Calculations on initially bare α-Al2O3(0001), after replacing 7.3 O per nm² by S (surface area of 1.37 nm² per cell) with r2SCAN+rVV10 (remark: a rebuilt layer, which a real surface needn't reach; from a provisional projection) yield an avg. ICOHP(Al–O) before modification (intact back bonds, lifted surface Al bound to 3 added S) of -6.94 eV and a mean ICOHP per surviving Al–O back bond on the modified surface (lifted surface Al bonded to 3 of the added S atoms) of -5.69 eV.
Calculations on the reconstructed fluorinated wurtzite ZnO(10$\bar{1}$0) surface bearing F, after adsorption of 6.0 HF molecules per nm² (surface area of 1.34 nm² per cell) with r2SCAN+rVV10 (remark: a rebuilt layer, which a real surface needn't reach; from a provisional projection) yield an avg. ICOHP(Zn–O) before modification (intact back bonds, lifted surface Zn bound to 2 added F) of -2.19 eV and a mean ICOHP per surviving Zn–O back bond on the modified surface (lifted surface Zn bonded to 2 of the added F atoms) of -2.27 eV.
Calculations on the surface obtained by adsorbing 5.1 HBr per nm² on the bare (111) face of bixbyite-structured In$_{2}$O$_{3}$ (surface area of 1.78 nm² per cell) with r2SCAN+rVV10 (remark: a rebuilt layer, which a real surface needn't reach; from a provisional projection) yield an avg. ICOHP(In–O) before modification (intact back bonds, lifted surface In bound to 2 added Br) of -4.16 eV and a mean ICOHP per surviving In–O back bond on the modified surface (lifted surface In bonded to 2 of the added Br atoms) of -3.46 eV.
Calculations on initially bare α-quartz SiO2(0001), closed by siloxane bridges, after replacing 3.5 O per nm² by S (1.44 nm² cell) with r2SCAN+rVV10 (remark: from a provisional projection) yield an avg. ICOHP(Si–O) before modification (intact back bonds, lifted surface Si bound to 2 added S) of -9.09 eV and a mean ICOHP per surviving Si–O back bond on the modified surface (lifted surface Si bonded to 2 of the added S atoms) of -8.24 eV.
With r2SCAN+rVV10, we obtain for initially bare tetragonal SrTiO3(001), TiO2-ended, after replacing 2.5 O per nm² by S (1.21 nm² cell) (remark: a rebuilt layer, which a real surface needn't reach; from a provisional projection) a baseline mean ICOHP per surviving Ti–O back bond, prior to modification, surface Ti that goes on to bond 1 added S of -4.84 eV and a mean ICOHP of the intact Ti–O back bonds after modification, for surface Ti bonded to 1 added S of -5.30 eV.
Calculations on the (110) face of hydroxylated rutile SnO$_{2}$ (terminal OH: 4.7 nm⁻², bridging OH: 4.7 nm⁻²) with 9.3 OH nm⁻² replaced by Br (surface area of 1.29 nm² per cell) with r2SCAN+rVV10 (remark: from a provisional projection; sensitive to the slab's thickness) yield a baseline mean ICOHP per surviving Sn–O back bond, prior to modification, surface Sn that goes on to bond 1 added Br of -4.54 eV and a mean ICOHP of the intact Sn–O back bonds after modification, for surface Sn bonded to 1 added Br of -4.40 eV.
Calculations on anatase TiO$_{2}$(001) with 10.9 HF per nm² adsorbed on the clean surface (surface area of 1.28 nm² per cell) with r2SCAN+rVV10 (remark: a rebuilt layer, which a real surface needn't reach; from a provisional projection; the starting surface has a lower form) yield a baseline mean ICOHP per surviving Ti–O back bond, prior to modification, surface Ti that goes on to bond 1 added F of -4.50 eV and a mean ICOHP of the intact Ti–O back bonds after modification, for surface Ti bonded to 1 added F of -4.61 eV.
Calculations on W(110) with 10.6 Cl atoms per nm² coadsorbed with a pre-existing (2×1) half monolayer of O in three-fold hollow sites (surface area of 1.13 nm² per cell) with r2SCAN+rVV10 (remark: a rebuilt layer, which a real surface needn't reach; from a provisional projection) yield an avg. ICOHP(W–O) before modification (intact back bonds, lifted surface W bound to 5 added Cl) of -4.44 eV and a mean ICOHP per surviving W–O back bond on the modified surface (lifted surface W bonded to 5 of the added Cl atoms) of -7.86 eV.